Simulation summary

Measurements on KI (Fm-3m) find a band gap of 6.3 eV (direct). At the HSE06@PBE level, rock-salt potassium iodide shows a calculated band gap of 4.91 eV. At the HSE06@PBE level, mercuric fluoride (HgF2) (space group Fm-3m) (at the lattice parameters of CdF2) shows a calculated band gap of 2.95 eV. According to GGA-PBEsol, cubic rubidium sulfide (at 4 GPa) has a static permittivity of 5.3. At the r²SCAN level, NbPt (space group P63/mmc) shows a density of 12.60 g/cm³, a mean distance to the nearest neighbour of 2.684 Å, a lattice constant a of 4.046 Å, a lattice constant c of 5.352 Å and a mean distance from the Pt site to its 8 nearest neighbours of 2.688 Å.